crystal; case; method; remark; result
decomposition of the MoH adsorbate to Mo and H adatoms on silicon-terminated Mo₃Si(110); -; RPBE//rev-vdW-DF2; this method puts whole depositions too far uphill; surface reaction energy ΔE, each adsorbate in its own cell 0.35 eV
GaN (wurtzite), Zn content 8.33% and Sn content 8.33% of cation sites; stress-free, one quasi-random Ga40Zn4Sn4N48 cell; hybrid DFT (HSE06); this method missed its lab check; calculated E_g (counting any defect levels) 2.32 eV
the reaction Ni(tmeda)Cl* → NiCl* + tmeda* on Al/Ni-terminated NiAl(110); tmeda: tetramethylethylenediamine; rev-vdW-DF2; this method missed its lab check; intrinsic activation energy of the surface step, from the adsorbed reactant 0.62 eV
w-AlN; palladium incorporated on the aluminum sublattice, neutral, 3 unpaired electrons, 1e20 defects/cm³; HSE06 (partly with r2SCAN force constants) + T-matrix and Boltzmann transport; "the same calculation in r2SCAN missed its lab check; leaves out scattering by the defect's spin or reorientation"; "avg. phonon-defect scattering rate (ΔM only, f = 2 THz) 1.4 ns⁻¹; avg. phonon-defect scattering rate (ΔM only, f = 3 THz) 11 ns⁻¹; avg. phonon-defect scattering rate (ΔM only, f = 4 THz) 88 ns⁻¹; avg. phonon-defect scattering rate (ΔM only, f = 6 THz) 170 ns⁻¹; avg. phonon-defect scattering rate (ΔM only, f = 8 THz) 60 ns⁻¹; avg. phonon-defect scattering rate (ΔM only, f = 12 THz) 67 ns⁻¹"